DFT results

r²SCAN+rVV10 gives Zn_2 on hydroxylated monoclinic HfO2(-111), terminal OH density 2.3 nm⁻², bridging OH density 2.3 nm⁻² (no chemical reaction with the support) (remark: this method missed its lab check; the heaped form may be barely stable, or a saddle) an energy of the heaped or upright form less the flat-lying form of 0.49 eV. optB88-vdW//rev-vdW-DF2 predicts that SiI4_ads → SiI3_ads + I_ads on silicon-terminated Mo5Si3(110) (remark: not checked against measurements) has a reaction energy (each species adsorbed separately) of -0.55 eV. rev-vdW-DF2 predicts that the sublimation 2 CdBr2(s) → Cd2Br4(g) (layered structure, space group P63mc, 2 formula units per primitive cell) (remark: this method missed its lab check on differences between like compounds; this functional's sublimation energies depend on the pseudopotentials) has a static sublimation energy (no vibrations) of 229.5 kJ/mol and a sublimation enthalpy at 298 K of 224.7 kJ/mol. ωB97M-V/SMD//B3LYP-D4 predicts that the combined attack of HF and H3O⁺ in water that cleaves the Zr–N bond of the oxidized zirconium nitride surface model Zr(OH)3-NHZr(OH)3 (with 3 extra waters treated explicitly, 1 mol L⁻¹ preassembled etchant, metal first coordinates the incoming group) (remark: this method missed its lab check; includes the metal's uptake of water; the metal may hold too few waters; forms with a further bridge, which can be much lower, were left out) has a Gibbs energy of the reactant complex relative to the separated reactants (25 °C) of -206.7 kJ/mol, a Gibbs energy of the second transition state relative to the separated reactants (Zr-N breaks and 2 H transfers, 25 °C) of -197.3 kJ/mol and a Gibbs energy of the product complex relative to the separated reactants (25 °C) of -321.9 kJ/mol.